Simulation summary

LDA run on trigonal ZrHf2SSe5 (No. 156) (remark: doubtful: it includes the strain energy of another functional's geometry) finished: heat of formation = -1.4 eV/atom